Formula; System; Theory; Remark; ¹⁷O quadrupole coupling constant (C_Q) [MHz]
amorphous InGaZnO₄ (a-InGaZnO₄); "O atom (bonded to 3 In; 2.92 Å from the defect) at interstitial H (charge +1; as a hydroxyl; nearest metals Ga at 2.5 Å, In at 2.7 Å, In at 2.8 Å, Ga at 3.1 Å and In at 3.1 Å)"; LAK on r²SCAN geometries; "such values missed their lab check; a learned potential made the glass"; 5.07